RPBE//rev-vdW-DF2 gives the reaction Mo(PhEt)2* + O* → Mo(PhEt)* + cyclo[C(CH2CH3)(O)CHCHCHCHCH]* on Mo(110) precovered with 9.1 O per nm² (1.75 nm² cell, PhEt: ethylbenzene) (remark: includes a transfer of charge that depends on the cell, and is probably overstated; the path may rise further; only an estimate, as no saddle converged) a reaction barrier referenced to the separately adsorbed reactants of 2.83 eV.

r²SCAN+rVV10//rev-vdW-DF2 gives the CHC* + O* → C2* + OH* step on the (100) surface of Rh (remark: the same calculation in rev-vdW-DF2 missed its lab check) a reaction barrier referenced to the separately adsorbed reactants of 1.28 eV.

rev-vdW-DF2 gives Ir(cod)(a) + O(a) → Ir(cyclo[CCH2CH2CHCHCH2CH2CH])(a) + OH(a) on the Ir(100) facet (cod: 1,5-cyclooctadiene) (remark: this method missed its lab check) a reaction barrier referenced to the separately adsorbed reactants of 0.77 eV.